Relaxed structures from a DFT study of interstitial N at the threading screw (c-type) dislocation in GaN (P63mc)

They can include metastable forms and reference structures, such as a clean host or a free molecule. Learned potentials proposed many of the starting structures, and made any amorphous part.

The defect in the dipole's cell (Ga336N337, charge +1), relaxed in r2SCAN:
673
Lattice="17.5781 -19.2567 2.5678 20.6375 19.2567 -2.5087 0 0 10.3674" pbc="T T T"
N 16.97 10.528 -1.312
N 23.311 10.567 -1.32
N 15.401 13.276 -1.327
N 24.901 13.327 -1.302
N 20.14 10.55 -1.239
N 18.559 13.305 -1.158
N 21.73 13.322 -1.155
N 23.306 16.09 -0.987
Ga 13.745 8.694 -0.887
Ga 26.518 8.73 -0.931
N 20.139 16.076 -0.925
Ga 15.355 11.429 -0.753
Ga 24.928 11.475 -0.751
Ga 24.895 6.011 -0.738
Ga 16.939 8.695 -0.667
Ga 23.32 8.735 -0.693
Ga 15.336 5.948 -0.649
Ga 20.131 8.715 -0.602
Ga 18.542 11.45 -0.597
Ga 21.733 11.469 -0.598
Ga 18.531 5.962 -0.515
Ga 21.719 5.98 -0.541
Ga 16.957 14.188 -0.518
Ga 23.332 14.219 -0.509
Ga 20.142 14.206 -0.439
Ga 16.94 3.212 -0.332
Ga 20.126 3.225 -0.299
N 4.258 3.245 -0.248
Ga 18.553 16.947 -0.203
Ga 21.726 16.961 -0.212
Ga 12.195 0.461 0.018
Ga 15.374 0.465 -0.014
Ga 18.553 0.469 -0.007
Ga 21.726 0.483 -0.011
N 32.831 3.217 -0.017
N 7.501 3.236 0.062
N 9.268 0.389 0.232
Ga 2.646 2.29 0.234
Ga 23.373 -2.258 0.393
Ga 5.836 2.289 0.355
Ga 34.482 2.267 0.382
N 31.231 5.955 0.423
Ga 13.819 -2.286 0.472
N 29.595 3.179 0.539
N 9.053 5.959 0.516
Ga 31.295 2.234 0.627
N 28.29 -3.177 0.654
Ga 26.592 -2.236 0.69
N 10.618 8.717 0.726
N 29.654 8.723 0.693
Ga 24.975 -5.013 0.824
N 8.95 -3.149 0.764
N 10.741 3.219 0.814
Ga 32.879 5.019 0.815
N 29.793 -5.958 0.895
N 7.432 -5.929 0.901
Ga 12.24 -5.027 0.893
Ga 10.633 -2.245 0.929
Ga 9.053 2.387 0.876
Ga 7.396 5.035 0.881
N 28.056 5.955 0.853
N 12.217 5.953 0.987
N 26.481 8.728 1.026
Ga 10.649 -7.774 1.116
Ga 26.563 -7.78 1.124
N 13.786 8.707 1.068
N 26.429 3.205 1.209
Ga 29.708 5.021 1.232
N 24.877 5.971 1.216
Ga 8.984 7.783 1.171
N 15.383 11.451 1.201
N 24.899 11.495 1.205
Ga 9.064 -4.988 1.347
Ga 28.147 -5.017 1.286
N 5.821 -3.166 1.309
N 31.457 -3.245 1.285
N 15.363 5.926 1.307
N 16.956 8.693 1.286
N 23.302 8.728 1.26
N 13.792 3.142 1.441
Ga 10.58 5.027 1.403
N 18.538 5.938 1.439
N 21.711 5.955 1.413
N 20.129 8.71 1.351
N 18.55 11.463 1.356
N 21.722 11.482 1.355
N 16.976 14.218 1.435
N 23.312 14.251 1.445
Ga 7.479 -7.773 1.471
Ga 29.735 -7.802 1.505
Ga 28.112 7.799 1.49
N 20.14 14.233 1.514
N 34.558 -3.192 1.579
N 29.945 -0.41 1.614
Ga 28.084 2.357 1.588
N 16.956 3.17 1.625
N 23.293 3.194 1.558
Ga 12.158 7.79 1.562
N 7.167 -0.372 1.659
N 20.128 3.185 1.656
Ga 26.503 5.075 1.729
Ga 13.751 10.54 1.692
Ga 26.524 10.563 1.686
N 21.723 16.999 1.742
Ga 31.359 -5.104 1.782
Ga 5.882 -5.033 1.773
Ga 29.86 -2.396 1.802
N 4.177 -0.392 1.806
Ga 24.92 7.821 1.805
N 18.557 16.986 1.751
Ga 7.403 -2.254 1.882
N 1.046 -0.414 1.863
N 32.954 -0.423 1.923
N 36.108 -0.425 1.946
N 15.398 0.396 1.941
N 18.556 0.42 1.947
N 21.704 0.43 1.945
N 24.819 0.413 1.897
N 27.812 0.402 1.865
Ga 13.744 5.029 1.877
Ga 15.34 7.784 1.857
Ga 16.948 10.528 1.92
Ga 23.333 10.563 1.911
Ga 15.366 13.261 1.906
Ga 24.935 13.316 1.926
N 12.244 0.294 1.972
Ga 23.318 5.069 2.034
Ga 18.537 7.793 1.998
Ga 21.73 7.809 1.98
Ga 20.14 10.545 1.993
N 28.659 -0.478 2.107
Ga 12.221 2.222 2.054
Ga 16.938 5.043 2.096
Ga 20.129 5.056 2.143
Ga 18.552 13.279 2.072
Ga 21.741 13.3 2.075
Ga 4.262 -2.281 2.187
Ga 24.885 2.317 2.199
N 2.629 2.352 2.19
Ga 23.335 16.054 2.241
N 15.414 -16.028 2.302
N 18.622 -16.021 2.252
N 17.002 -2.339 2.27
N 20.183 -2.33 2.257
Ga 32.967 -2.329 2.25
Ga 8.807 0.344 2.307
Ga 15.367 2.288 2.314
N 34.456 2.329 2.343
N 5.812 2.382 2.304
Ga 20.146 16.036 2.305
N 13.828 -2.363 2.424
N 23.367 -2.329 2.351
Ga 18.542 2.301 2.384
Ga 21.717 2.315 2.363
N 17.007 -13.291 2.495
N 20.217 -13.283 2.512
N 18.604 -5.077 2.482
N 21.8 -5.071 2.546
N 13.796 -13.295 2.63
N 18.609 -10.551 2.603
N 17.007 -7.818 2.623
N 20.209 -7.811 2.622
N 15.412 -5.085 2.574
Ga 2.621 0.463 2.594
Ga 5.727 0.476 2.584
N 31.24 2.342 2.603
N 23.43 -13.282 2.699
N 15.403 -10.558 2.669
N 21.816 -10.546 2.692
N 26.547 -2.351 2.654
Ga 13.834 -0.462 2.747
Ga 16.981 -0.456 2.691
Ga 20.131 -0.449 2.69
Ga 23.253 -0.435 2.71
Ga 34.54 0.436 2.713
Ga 37.689 0.452 2.681
Ga 17.033 -16.973 2.805
N 13.809 -7.822 2.778
N 23.409 -7.804 2.777
N 12.228 -5.096 2.845
N 24.993 -5.068 2.779
Ga 26.229 -0.493 2.811
Ga 31.445 0.452 2.752
N 8.966 2.271 2.831
N 7.424 5.065 2.835
N 32.847 5.058 2.771
N 12.199 -10.545 2.881
N 25.02 -10.538 2.937
N 10.676 -2.423 2.888
Ga 18.593 -3.208 2.973
Ga 21.764 -3.2 3.02
Ga 4.211 3.216 2.978
Ga 15.425 -14.226 3.113
Ga 18.614 -14.22 3.058
N 10.607 -7.778 3.074
N 26.607 -7.773 3.082
Ga 15.431 -3.216 3.058
Ga 10.715 -0.537 3.104
N 9.03 7.774 3.129
Ga 21.799 -14.217 3.151
Ga 17.016 -11.473 3.229
Ga 20.202 -11.467 3.242
Ga 17.017 -5.968 3.197
Ga 20.194 -5.959 3.187
N 28.207 -5.001 3.244
Ga 24.931 -3.202 3.22
Ga 32.88 3.181 3.201
N 29.646 5.03 3.191
Ga 15.426 -8.726 3.329
Ga 18.608 -8.717 3.255
Ga 21.791 -8.712 3.335
Ga 23.371 -5.955 3.336
N 9.009 -4.995 3.308
Ga 7.381 3.182 3.275
Ga 13.828 -11.474 3.365
Ga 23.386 -11.463 3.415
N 7.432 -7.759 3.429
Ga 13.847 -5.98 3.37
Ga 12.296 -3.246 3.353
N 10.624 4.975 3.364
N 28.068 7.791 3.447
Ga 12.236 -8.711 3.547
N 29.781 -7.779 3.462
N 12.199 7.759 3.52
Ga 10.649 -11.472 3.64
Ga 24.975 -8.703 3.567
N 27.944 2.36 3.554
Ga 31.294 5.942 3.648
N 13.784 10.536 3.647
N 26.488 10.561 3.642
Ga 10.653 -5.94 3.708
Ga 26.556 -5.931 3.667
N 31.401 -5.057 3.736
N 5.847 -4.982 3.731
N 29.916 -2.301 3.74
Ga 29.668 3.197 3.748
N 26.443 5.069 3.68
Ga 8.978 5.929 3.74
Ga 28.188 -3.165 3.832
N 7.432 -2.172 3.841
N 13.789 4.989 3.834
N 15.37 7.768 3.812
N 24.887 7.812 3.758
Ga 9.062 -8.7 3.87
Ga 28.146 -8.707 3.914
N 21.718 7.797 3.933
Ga 29.702 8.714 3.92
N 16.961 10.539 3.873
N 20.137 10.553 3.946
N 23.311 10.566 3.864
N 15.376 13.304 3.859
N 24.9 13.326 3.882
Ga 9.081 -3.169 3.97
N 12.237 2.177 4
Ga 10.563 3.139 4.006
N 23.292 5.041 3.988
N 18.546 7.782 3.951
Ga 10.568 8.701 3.953
N 18.549 13.311 4.026
N 21.726 13.324 4.029
Ga 29.738 -5.957 4.121
Ga 7.48 -5.934 4.128
N 4.262 -2.233 4.143
N 16.957 5.014 4.05
N 20.128 5.028 4.096
Ga 28.106 5.966 4.08
N 32.991 -2.286 4.2
N 24.85 2.277 4.151
Ga 12.149 5.933 4.214
N 23.302 16.09 4.197
N 15.373 2.246 4.268
N 18.545 2.264 4.338
N 21.709 2.273 4.317
Ga 13.744 8.699 4.296
Ga 26.52 8.725 4.253
N 20.127 16.08 4.26
Ga 26.463 3.29 4.433
Ga 24.903 6.001 4.449
Ga 15.345 11.447 4.429
Ga 24.927 11.474 4.433
Ga 31.373 -3.278 4.534
Ga 5.904 -3.178 4.534
N 2.659 0.503 4.546
N 5.857 0.539 4.516
Ga 15.336 5.95 4.534
Ga 16.936 8.702 4.516
Ga 23.322 8.732 4.491
N 16.964 -0.494 4.646
N 20.139 -0.486 4.644
N 37.697 0.491 4.634
Ga 27.968 0.672 4.58
Ga 21.72 5.981 4.643
Ga 20.13 8.717 4.582
Ga 18.538 11.455 4.587
Ga 21.732 11.469 4.585
N 13.769 -0.512 4.702
N 23.297 -0.478 4.667
N 26.419 -0.419 4.729
N 31.435 0.456 4.69
N 34.541 0.482 4.666
Ga 13.735 3.2 4.664
Ga 18.531 5.964 4.669
Ga 16.945 14.198 4.666
Ga 20.137 14.208 4.745
Ga 23.33 14.219 4.674
N 17.017 -16.92 4.762
Ga 34.548 -3.246 4.808
Ga 29.855 -0.579 4.825
Ga 23.304 3.249 4.785
N 18.588 -3.232 4.928
Ga 7.513 -0.403 4.898
N 4.257 3.245 4.935
Ga 16.94 3.214 4.852
Ga 20.126 3.227 4.886
N 18.609 -14.175 5.012
N 15.385 -3.237 5.014
N 21.792 -3.225 4.977
Ga 4.271 -0.45 5.041
Ga 18.537 16.951 4.981
Ga 21.72 16.962 4.971
N 15.408 -14.185 5.069
N 21.806 -14.163 5.104
N 20.206 -5.966 5.142
Ga 1.08 -0.463 5.093
N 10.465 -0.408 5.084
N 17.007 -11.446 5.182
N 20.21 -11.437 5.195
N 18.608 -8.706 5.208
N 17 -5.973 5.151
N 25.006 -3.212 5.183
Ga 32.987 -0.523 5.152
Ga 36.128 -0.481 5.176
Ga 12.194 0.462 5.202
Ga 15.373 0.466 5.171
Ga 18.548 0.471 5.179
Ga 21.71 0.486 5.18
Ga 24.845 0.534 5.157
N 7.501 3.236 5.246
N 32.834 3.215 5.163
N 13.803 -11.453 5.32
N 15.402 -8.712 5.283
N 21.814 -8.702 5.289
N 13.792 -5.969 5.326
N 23.414 -5.961 5.293
N 12.163 -3.211 5.316
N 23.414 -11.443 5.369
N 9.267 0.389 5.417
Ga 2.645 2.29 5.418
Ga 15.431 -16.06 5.529
Ga 18.614 -16.048 5.48
N 12.198 -8.708 5.503
N 25.017 -8.708 5.524
Ga 16.994 -2.287 5.5
Ga 20.176 -2.282 5.486
Ga 5.835 2.289 5.538
N 10.609 -11.468 5.597
N 26.617 -5.945 5.626
Ga 23.358 -2.264 5.578
Ga 34.481 2.265 5.569
N 31.231 5.953 5.607
Ga 17.016 -13.304 5.725
Ga 20.198 -13.295 5.741
N 10.589 -5.941 5.667
Ga 18.6 -5.04 5.713
Ga 13.818 -2.287 5.656
N 29.594 3.177 5.705
N 9.053 5.958 5.7
Ga 18.606 -10.547 5.834
N 9.02 -8.705 5.826
Ga 15.419 -5.043 5.804
Ga 21.784 -5.032 5.776
N 28.249 -3.171 5.794
Ga 31.292 2.256 5.816
Ga 13.833 -13.31 5.857
Ga 23.38 -13.298 5.925
Ga 15.422 -10.553 5.899
Ga 21.792 -10.543 5.922
N 28.194 -8.719 5.871
Ga 17.013 -7.797 5.854
Ga 20.198 -7.791 5.852
N 8.949 -3.15 5.949
Ga 26.551 -2.27 5.859
N 10.619 8.716 5.909
N 29.654 8.722 5.876
Ga 13.83 -7.796 6.008
Ga 23.384 -7.787 6.007
Ga 24.964 -5.021 6.012
N 10.741 3.219 5.998
Ga 32.879 5.02 6.001
N 28.059 5.953 6.036
Ga 12.238 -10.55 6.108
N 7.431 -5.93 6.085
N 29.78 -5.946 6.077
Ga 12.24 -5.028 6.077
Ga 10.632 -2.246 6.113
Ga 9.053 2.387 6.06
Ga 7.396 5.035 6.065
Ga 24.977 -10.549 6.165
N 12.218 5.951 6.171
N 26.482 8.726 6.209
Ga 10.649 -7.776 6.3
Ga 26.562 -7.779 6.308
N 13.788 8.705 6.251
N 26.473 3.171 6.38
Ga 29.706 5.013 6.412
N 24.889 5.958 6.4
Ga 8.984 7.783 6.355
N 23.306 8.723 6.444
N 15.384 11.451 6.382
N 24.899 11.493 6.388
Ga 9.063 -4.989 6.531
Ga 28.137 -4.999 6.46
N 5.819 -3.167 6.493
N 31.357 -3.167 6.488
N 15.365 5.925 6.491
N 16.957 8.691 6.469
N 20.132 8.707 6.535
N 18.551 11.462 6.54
N 21.723 11.479 6.538
N 13.794 3.141 6.624
Ga 10.58 5.026 6.587
N 18.542 5.935 6.623
N 21.718 5.948 6.597
N 16.979 14.219 6.618
N 23.313 14.25 6.629
Ga 7.478 -7.775 6.655
Ga 29.732 -7.792 6.687
N 23.318 3.18 6.742
Ga 12.159 7.789 6.745
Ga 28.112 7.796 6.674
N 20.142 14.232 6.697
N 34.528 -3.179 6.764
N 7.166 -0.372 6.843
Ga 28.131 2.272 6.81
N 16.962 3.167 6.809
N 20.14 3.18 6.841
N 29.611 -0.338 6.884
Ga 26.518 5.051 6.907
Ga 13.754 10.536 6.875
Ga 26.524 10.561 6.87
N 18.564 16.987 6.933
N 21.726 16.999 6.925
Ga 31.327 -5.057 6.96
Ga 5.881 -5.034 6.957
Ga 29.723 -2.286 6.986
N 1.037 -0.413 7.047
N 4.173 -0.392 6.99
Ga 15.342 7.783 7.041
Ga 24.925 7.812 6.987
Ga 7.401 -2.254 7.066
N 32.89 -0.405 7.107
N 36.082 -0.419 7.131
N 28.313 0.299 7.137
N 15.403 0.395 7.126
N 18.572 0.418 7.133
N 21.748 0.423 7.135
N 24.932 0.402 7.11
Ga 13.745 5.028 7.061
Ga 16.95 10.526 7.102
Ga 23.334 10.559 7.094
Ga 15.372 13.259 7.086
Ga 24.935 13.314 7.11
N 12.246 0.293 7.156
Ga 12.223 2.221 7.239
Ga 23.327 5.061 7.218
Ga 18.539 7.791 7.182
Ga 21.733 7.805 7.164
Ga 20.142 10.543 7.176
Ga 16.941 5.042 7.28
Ga 20.134 5.052 7.327
Ga 18.554 13.278 7.255
Ga 21.743 13.298 7.258
N 18.621 -16.022 7.436
Ga 4.259 -2.281 7.371
N 20.194 -2.33 7.441
Ga 32.927 -2.31 7.429
Ga 24.927 2.319 7.39
N 2.627 2.352 7.374
Ga 23.337 16.053 7.424
N 15.412 -16.03 7.486
N 17.006 -2.339 7.454
N 23.393 -2.33 7.536
Ga 8.806 0.343 7.491
Ga 15.37 2.288 7.498
Ga 21.733 2.31 7.548
N 34.443 2.332 7.528
N 5.81 2.382 7.487
Ga 20.15 16.034 7.487
N 13.83 -2.363 7.608
Ga 18.549 2.3 7.568
N 17.007 -13.291 7.679
N 20.217 -13.283 7.696
N 18.606 -5.075 7.666
N 21.804 -5.067 7.731
N 13.795 -13.296 7.814
N 18.609 -10.551 7.787
N 17.007 -7.818 7.807
N 20.21 -7.809 7.806
N 15.413 -5.085 7.757
N 26.606 -2.392 7.836
Ga 2.615 0.463 7.777
Ga 5.725 0.475 7.767
N 31.208 2.364 7.79
N 23.43 -13.282 7.883
N 15.403 -10.558 7.853
N 21.817 -10.545 7.877
Ga 13.837 -0.462 7.93
Ga 16.99 -0.456 7.875
Ga 26.442 -0.523 7.903
Ga 20.156 -0.448 7.875
Ga 23.321 -0.438 7.902
Ga 34.5 0.439 7.897
Ga 31.312 0.452 7.89
Ga 37.675 0.452 7.863
Ga 17.032 -16.973 7.99
N 13.809 -7.822 7.961
N 23.411 -7.801 7.962
N 12.228 -5.096 8.029
N 25.001 -5.06 7.968
N 8.965 2.271 8.015
N 7.424 5.064 8.018
N 32.845 5.057 7.956
N 12.198 -10.546 8.064
N 25.02 -10.538 8.121
N 10.677 -2.423 8.072
Ga 18.614 -14.22 8.242
Ga 15.434 -3.215 8.241
Ga 18.6 -3.206 8.157
Ga 21.779 -3.195 8.204
Ga 4.21 3.215 8.162
Ga 15.424 -14.227 8.298
Ga 21.799 -14.217 8.335
N 10.607 -7.778 8.257
N 26.609 -7.775 8.265
Ga 10.716 -0.537 8.286
N 9.03 7.773 8.313
Ga 17.016 -11.473 8.412
Ga 20.202 -11.466 8.426
Ga 18.609 -8.716 8.439
Ga 17.019 -5.967 8.381
Ga 20.197 -5.956 8.371
N 28.221 -5.01 8.428
Ga 24.962 -3.191 8.416
Ga 32.863 3.174 8.389
N 29.646 5.059 8.373
Ga 13.828 -11.474 8.549
Ga 15.426 -8.725 8.512
Ga 21.792 -8.71 8.519
Ga 23.376 -5.951 8.521
N 9.01 -4.995 8.491
Ga 12.298 -3.245 8.537
Ga 7.381 3.182 8.458
N 10.623 4.974 8.548
Ga 23.387 -11.463 8.598
N 7.432 -7.76 8.613
N 29.784 -7.784 8.644
Ga 13.848 -5.98 8.553
N 28.067 7.8 8.63
Ga 12.236 -8.711 8.73
N 27.923 2.461 8.746
N 12.199 7.757 8.703
Ga 10.648 -11.473 8.823
Ga 24.976 -8.703 8.75
Ga 26.562 -5.933 8.849
Ga 31.298 5.953 8.83
N 13.787 10.529 8.831
N 26.488 10.564 8.825
Ga 10.653 -5.94 8.892
N 31.405 -5.056 8.912
N 5.847 -4.983 8.915
N 29.924 -2.281 8.946
Ga 29.664 3.241 8.941
N 26.433 5.087 8.86
Ga 8.977 5.928 8.924
N 24.884 7.819 8.94
N 7.433 -2.172 9.024
N 13.789 4.988 9.018
N 15.371 7.765 8.996
Ga 9.062 -8.701 9.054
Ga 28.148 -8.709 9.098
Ga 28.23 -3.205 9.067
N 18.548 7.778 9.134
N 21.718 7.796 9.116
Ga 10.568 8.7 9.137
Ga 29.702 8.718 9.103
Ga 9.081 -3.169 9.153
N 12.236 2.176 9.184
Ga 10.562 3.138 9.189
N 16.957 5.012 9.234
N 23.29 5.041 9.171
Ga 29.75 -5.968 9.306
Ga 7.48 -5.935 9.312
N 4.263 -2.233 9.326
N 24.85 2.284 9.337
N 20.127 5.026 9.279
Ga 28.099 5.977 9.262
N 33.005 -2.277 9.378
Ga 28.102 0.67 9.357
Ga 12.148 5.932 9.398
N 15.373 2.246 9.451
N 18.545 2.263 9.521
N 21.709 2.272 9.5
Ga 26.442 3.317 9.631
Ga 31.397 -3.283 9.701
Ga 5.905 -3.179 9.717
N 2.662 0.504 9.729
N 5.858 0.539 9.699
N 16.967 -0.494 9.829
N 20.148 -0.486 9.826
N 23.321 -0.476 9.847
N 31.49 0.489 9.842
N 34.56 0.487 9.847
N 37.705 0.492 9.815
Ga 13.735 3.2 9.847
N 17.011 -16.92 9.946
N 13.77 -0.512 9.886
N 26.517 -0.386 9.872
Ga 34.554 -3.245 9.99
Ga 29.913 -0.542 9.965
Ga 23.302 3.246 9.969
N 18.592 -3.231 10.111
Ga 7.514 -0.403 10.081
N 18.608 -14.175 10.196
N 15.387 -3.237 10.197
N 21.803 -3.221 10.16
Ga 4.273 -0.45 10.224
N 15.407 -14.186 10.252
N 21.806 -14.163 10.288
N 17.001 -5.972 10.335
N 20.21 -5.964 10.325
Ga 1.084 -0.463 10.276
Ga 33.006 -0.514 10.324
N 10.466 -0.408 10.267
Ga 24.907 0.516 10.298
N 17.007 -11.446 10.366
N 20.211 -11.436 10.379
N 18.609 -8.705 10.392
N 25.038 -3.193 10.376
Ga 36.138 -0.48 10.356
N 13.803 -11.453 10.503
N 15.403 -8.712 10.466
N 21.816 -8.7 10.473
N 13.793 -5.968 10.509
N 23.422 -5.955 10.478
N 12.164 -3.211 10.5
N 23.414 -11.442 10.553
Ga 15.423 -16.062 10.713
Ga 18.61 -16.049 10.664
N 12.199 -8.705 10.686
N 25.018 -8.707 10.707
Ga 16.997 -2.287 10.683
Ga 20.182 -2.281 10.668
N 10.612 -11.459 10.779
N 26.626 -5.945 10.808
Ga 17.015 -13.304 10.908
Ga 20.198 -13.295 10.925
N 10.59 -5.94 10.851
Ga 18.602 -5.039 10.896
Ga 13.831 -13.312 11.041
Ga 18.606 -10.547 11.018
N 9.02 -8.702 11.01
Ga 17.014 -7.796 11.037
Ga 20.2 -7.789 11.036
Ga 15.42 -5.042 10.988
Ga 21.789 -5.029 10.959
Ga 23.379 -13.298 11.109
Ga 15.422 -10.553 11.083
Ga 21.793 -10.542 11.106
N 28.194 -8.721 11.055
Ga 13.831 -7.795 11.192
Ga 23.386 -7.784 11.19
Ga 12.241 -10.546 11.291
Ga 24.978 -10.549 11.348
